First-principles data

We ran r2SCAN+rVV10 on a surface O atom (bonded to 2 Zr, and to C of the adsorbate; level with the adsorbate-free surface's top heavy atom) beside intact adsorbed acetylacetone (enol) on bare monoclinic ZrO2(-111) (coverage 0.75 per nm²) (remark: at best metastable, as a reacted form is lower) and found that its length of the shortest oxygen–zirconium bond is 2.09 Å, its largest bond length d(O–Zr) is 2.22 Å and its bond length between surface O and adsorbate C is 1.41 Å.